Computed values

Crystal  Space group  System  Theory  Calculated VBM–CBM gap [eV]
AgYMgLi  I-4m2  3/3 SL  hybrid DFT (HSE06)  0.00
BaNiS3  P63/mmc  -  DFT (PBEsol)  0.00